Simulation summary

| Compound | Symmetry | Case | Method | Remark | Volume [A^3/atom] |
|---|---|---|---|---|---|
| TiVN2 | R-3m | - | GFN1-xTB (tight binding) | - | 8.4 |
| ordered ZrS0.2Se1.8 | P3m1, No. 156 | biaxially strained by -3% in the (0001) plane | rVV10 | - | 24.6 |
| VIrRhCo | Pmmm | at 4 GPa | r2SCAN+rVV10 | - | 12.4 |
| LaMnTiSn2 | I-4m2 | - | LDA | doubtful | 21.8 |
| Ba2PbTiO6 | Fm-3m, No. 225 | - | PET-OMAD-S (machine-learned potential) | - | 14.1 |
| Fr8Pd4SbP3 | Imm2 | - | PET-MAD-S 1.6 (machine-learned potential) | - | 36.7 |
| Pt6GaSn | Fm-3m, No. 225 | - | PBEsol | - | 15.4 |
| Bi2RuAlO6 | R-3, No. 148 | biaxially strained by +1% in the (0001) plane | MACE-MPA-0 (machine-learned potential) | - | 12.2 |